| crystal | space group | method | atomic volume [Å³ per atom] |
|---|---|---|---|
| TlVF4 | P21/m | r²SCAN+U | 16 |